crystal	system	theory	remark	calculated bandgap (counting any defect levels) [eV]
polar orthorhombic (Pca21) ZrO2 with Gd on 3.12% of the cation sites, Ga on 3.12% of the cation sites and compensating vacancies on 1.56% of the O sites	stress-free, one quasi-random Zr30GdGaO63 cell	HSE06 hybrid DFT	not checked against measurements; 4f levels left out	5.2